Simulation summary

## elpasolite Cs$_2$KCuF$_6$, -0.8% biaxial strain in the (111) plane
PBEsol results
maximum atom-resolved spin moment: 1.121 μ_B
strain energy per atom: 0.419 meV/atom
direction-averaged in-plane stress σ$_{ip}$ (positive for tension): -0.473 GPa

## TiV$_2$S$_4$Se$_2$ (space group P-3m1)
HSE06 results
maximum atom-resolved spin moment: 1.266 μ_B

## VIn$_3$O$_4$Cl$_4$ (space group Fmm2)
rev-vdW-DF2+U results
maximum atom-resolved spin moment: 1.907 μ_B

## VInAsF$_6$ (space group P3)
r2SCAN results
maximum atom-resolved spin moment: 2.359 μ_B